DFT-HSE06 gives the N$_{O}$–F$_{O}$ center in theta-Al$_2$O$_3$ (charge +1, spin 1/2, on the O site with 3 Al at a mean 1.83 Å and the O site with 3 Al at a mean 1.79 Å, about C1 symmetry, nucleus: Al with 3 O at 1.75 to 1.79 Å and 1 N at 1.84 Å, 1.84 Å from the atom with the most spin) (remark: the isotropic part lacks core polarization) an isotropic hyperfine parameter a for ²⁷Al of -32.6 MHz and a b(²⁷Al) = (A$_∥$ − A$_{iso}$)/2 of 0.78 MHz.
r²SCAN on HSE06 geometries predicts that Fe on Al's site in wurtzite AlN [P63mc] (charge -1, spin 2, about Cs symmetry, nucleus: Al with 4 N at 1.84 to 1.91 Å, 3.13 Å from the atom with the most spin, mean of 2 alike) (remark: the isotropic part lacks core polarization) has an isotropic hyperfine parameter a for ²⁷Al of 1.71 MHz and a b(²⁷Al) = (A$_∥$ − A$_{iso}$)/2 of 0.58 MHz.